DFT results

compound & case & method & remark & result \\
\hline
amorphous HfO$_2$ with 6.7 OH/nm² & reaction SiH4 → SiH3* + H*, surface cell area 1.19 nm², p = 10 Pa & transition-state theory on optB88-vdW//r²SCAN+rVV10 & r2SCAN+rVV10 missed its lab check on sticking probabilities; a higher saddle may lie on the way; one patch of a glass that a learned potential made; other bonds change too; the product can fall back, so it assumes a further step that takes 1 s; the saddle covers only part of the step; with estimated vibrations & log10 of the net rate per site in s⁻¹ at 150 °C, ignoring competing reactions -17.2; log10 of the net rate per site in s⁻¹ at 250 °C, ignoring competing reactions -16.3; log10 of the net rate per site in s⁻¹ at 350 °C, ignoring competing reactions -15.8; log10 of the net rate per site in s⁻¹ at 450 °C, ignoring competing reactions -15.3 \\
amorphous Si$_3$N$_4$ surface with 4.3 NH$_2$ nm⁻² and 4.3 NH nm⁻² & reaction N-H* + Ru(tmm)(CO)3 → N-Ru(CO)3(tmm·H)* (Ru(tmm)(CO)3 = tricarbonyl(trimethylenemethane)ruthenium) at a full inhibitor layer of pivalic acid (bound by tBuCOOH + NH2* → C5H9O2* + NH3; 3.4 per nm²), less one molecule per cell,, surface cell area 1.16 nm², p = 10 Pa & transition-state theory on rev-vdW-DF2//r²SCAN+rVV10 & not checked against measurements; from a constrained structure, not a true saddle; its edge-sharing tetrahedra may be unusually reactive; one patch of a glass that a learned potential made; the product can fall back, so it assumes a further step that takes 1 s; the slab has a lower form; with estimated vibrations & log10 of the net rate per site in s⁻¹ at 150 °C, ignoring competing reactions -30.3; log10 of the net rate per site in s⁻¹ at 250 °C, ignoring competing reactions -27.1; log10 of the net rate per site in s⁻¹ at 350 °C, ignoring competing reactions -24.9 \\
amorphous SiO$_2$ with 4.1 OH/nm² & reaction O-H* + MoOCl4 → O-MoOCl3* + HCl at a full inhibitor layer of (dimethylamino)trimethylsilane (bound by SiMe3(NMe2) + H* → SiC3H9* + C2H7N; 2.8 per nm²), surface cell area 1.45 nm², p = 10 Pa & transition-state theory on HSE06-D3(BJ)//r²SCAN+rVV10 & not checked against measurements; one patch of a glass that a learned potential made; the slab has a lower form; with estimated vibrations & log10 of the net rate per site in s⁻¹ at 250 °C, ignoring competing reactions -18.0; log10 of the net rate per site in s⁻¹ at 400 °C, ignoring competing reactions -14.2; log10 of the net rate per site in s⁻¹ at 550 °C, ignoring competing reactions -11.8 \\
Cu2O(100) with 5.6 bridging OH per nm² (a model of copper's native oxide) & reaction [C4H12NSi]* + Ru(tmm)(CO)3 → [C4H12NSi]Ru(tmm)(CO)2* + CO (Ru(tmm)(CO)3 = tricarbonyl(trimethylenemethane)ruthenium) at a full inhibitor layer of bis(dimethylamino)dimethylsilane (bound by SiMe2(NMe2)2 + H* → SiC4H12N* + C2H7N; 1.4 per nm²), less one molecule per cell,, 1.43 nm² cell, gas at 10 Pa & transition-state theory on HSE06-D3(BJ)//r²SCAN+rVV10 & not checked against measurements; an unconfirmed saddle; with estimated vibrations & log10 of the net rate per site in s⁻¹ at 150 °C, ignoring competing reactions -19.7; log10 of the net rate per site in s⁻¹ at 250 °C, ignoring competing reactions -16.0; log10 of the net rate per site in s⁻¹ at 350 °C, ignoring competing reactions -13.6 \\